| Formula | Symmetry | Case | Method | Remark | Result |
|---|---|---|---|---|---|
| N₂O on Ir(111) with 1.9 hfac nm⁻² preadsorbed | - | 1.61 nm² cell, hfac: hexafluoroacetylacetonate | r2SCAN+rVV10//rev-vdW-DF2 | the same calculation in rev-vdW-DF2 missed its lab check on clean surfaces; the clean surface's cell may differ in width | change in adsorbate binding energy from the clean surface (positive = weakened, negative = strengthened) 0.01 eV |
| bare α-Al2O3(0001) | - | ligand transfer O* + BF3 → O-BF2* + F*, which hands F to a top Al atom (originally bonded to 3 O), 1.37 nm² cell | r2SCAN+rVV10 | - | Bader atomic charge of the reacting oxygen atom in the transition-state structure -1.72 e; Bader atomic charge of the reacting aluminum atom in the transition-state structure 2.59 e; Bader atomic charge of the reacting boron atom in the transition-state structure 2.48 e; Bader atomic charge of the reacting fluorine atom in the transition-state structure -0.86 e |
| hydroxylated β-Ga₂O₃ substrate, (010) face, OH site density 5.8 nm^-2 (terminal) and 5.8 nm^-2 (bridging) | - | reaction O-InCl2* + H2O → O-InCl(OH)* + HCl (co-reactant's ligand exchange; following O-H* + InCl3 → O-InCl2* + HCl; the grafted In is bonded to one O and two OH of the surface), 1.37 nm² cell | transition-state theory on r2SCAN+rVV10 | this method missed its lab check on barriers; the barrier may be largely the molecule's release from another site; the products lie above the transition state | log10 of the rate coefficient in s⁻¹ for crossing the barrier out of the adsorbed state at 400 °C 5.4 |
| CoF2(110) | - | reaction Co* + F* + HCl(g) → CoCl* + HF(g) at a top Co atom (originally bonded to 5 F), 1.25 nm² cell | RPBE//r2SCAN+rVV10 | not checked against measurements; its electronic state is in doubt | ligand-uptake reaction energy -0.27 eV |
| a-Al₂O₃ on a-In₃GaZn₂O₈ | - | model's 10 O atoms bonded to four Al in the amorphous Al2O3 in a stack | PBEsol on HSE06 geometries | atoms' shifts narrowly missed their lab check; one small model of the interface | mean initial-state O 1s BE shift vs. the mean line inside the a-Al₂O₃ 0.36 eV; minimum initial-state O 1s core-level shift relative to the mean line inside the amorphous Al₂O₃ -0.01 eV; maximum initial-state O 1s core-level shift relative to the mean line inside the amorphous Al₂O₃ 1.08 eV |
| InAl3As4 | P-43m | Nb on Al's site, an ordered alloy | DD-RSH-CAM | less sure for a partly filled d or f shell | (+/0) CTL above the VBM 0.73 eV; (+/0) CTL below the CBM 1.53 eV; (0/-) CTL above the VBM 2.07 eV; (0/-) CTL below the CBM 0.19 eV |
| (001)-oriented polar orthorhombic Hf₀.₅Zr₀.₅O₂ (space group Pca2_1) between short-circuited titanium-terminated TiN(111) electrodes | - | 8 cation planes thick, ordered alloy, rock-salt TiN strained to fit the film, abrupt single-domain model, polarization counted from cubic fluorite, with W in place of the metal of the electrode's first plane at its top interface, polarized toward the top interface | PBEsol on r2SCAN+rVV10 geometries | the same calculation in HSE06 missed its lab check | electron Schottky barrier height with polarization pointing away from the interface 0.79 eV; Φn (P pointing toward the interface) 1.38 eV; hole injection barrier at the electrode from which the polarization points away 3.25 eV; Φp (P pointing toward the interface) 2.66 eV |
| 4H-SiC(0001), with one OH on each top Si atom | - | ordered monolayer of the aminosilane C11H19NSi (O-H* + R-SiMe2(NMe2) → O-SiMe2R* + HNMe2, R = benzyl), 2.04 molecules per nm², 1 per cell | rev-vdW-DF2 | this kind of calculation missed its lab check; on the hexagonally stacked one of this polytype's two terraces; such changes were mostly too negative; the uncoated slab has two close forms, which differ in work function | ΔWF upon coating (vacuum-level offset, band bending not included) 0.27 eV |
| Ge(100)-(2×1), with one SH and one H on each dimer, and every SH on the same side of the row | - | F atom (in F5W; bonded to W; F-W 1.88 Å; one of 4 alike) of the adsorbed product of the step S-H* + WF6 → S-WF5* + HF, coverage 0.78 per nm² | r2SCAN ΔSCF on r2SCAN+rVV10 geometries | not checked against measurements; the product may have lower forms | initial-state contribution to the fluorine 1s chemical shift from fluorine bonded to tungsten in WF₆ vapour -1.01 eV |
| gaseous Ir(acac)(CO) | - | name: (acetylacetonato)(carbonyl)iridium | G0W0@ωB97X-D3(BJ)//ωB97X-D3(BJ) | not checked against measurements | binding energy of the occupied level numbered 1 from the HOMO, degenerate sets counted once 7.5 eV; binding energy of the occupied level numbered 2 from the HOMO, degenerate sets counted once 7.8 eV; binding energy of the occupied level numbered 3 from the HOMO, degenerate sets counted once 8.3 eV; binding energy of the occupied level numbered 4 from the HOMO, degenerate sets counted once 9.0 eV; binding energy of the occupied level numbered 5 from the HOMO, degenerate sets counted once 9.5 eV; binding energy of the occupied level numbered 6 from the HOMO, degenerate sets counted once 11.0 eV |
| GaMe3 adsorbed on GaN(0001), with three Cl for every four top Ga atoms | - | coverage 0.95 per nm², intact | HSE06-D3//r2SCAN+rVV10 | not checked against measurements; partly dissociated, with a bond stretched by over 18%; the slab has an unscreened polarization field; at best metastable, as a reacted form is lower in r2SCAN+rVV10; a bond of the surface opens | binding energy to the surface (negative if bound) -0.86 eV |
| the reaction TiI4* + SiI3* → TiI3* + SiI4* on Si/Ti-terminated Ti5Si3(0001) | - | - | rev-vdW-DF2 | this method puts whole depositions too far uphill; the program warned about an electronic state | ΔEr (each adsorbed species calculated separately) 1.35 eV |